Calculated properties

hexagonal 2H-MoS2 (P63/mmc) with S sites 2.08% occupied by Si (7.7×10²⁰ dopants/cm³), non-SOC calculation, bulk layered phase, ordered array of charge-neutral dopants, undoped lattice constants from r2SCAN+rVV10 by HSE06 on r²SCAN+rVV10 geometries (remark: not checked against measurements; the valence band edge is ill-defined) => dopant-induced energy shift of the lowest-lying state split from the valence-band edge -0.171 eV, spectral weight w of the lowest-lying state split from the VB edge 66 %, ΔE on doping of the 2nd-lowest split VBM level 0.671 eV, spectral weight in the next-to-lowest level arising from valence band edge splitting 31 %
single Sn adatom on β-Si3N4(10-10) with 4.5 NH2 and 4.5 NH per nm², not reacted with the substrate by HSE06+D3(BJ)//r²SCAN+rVV10 (remark: the same calculation in r2SCAN+rVV10 missed its lab check; may include a change of the surface itself) => energy required to remove the adatom from the surface to vacuum as a free atom 1.53 eV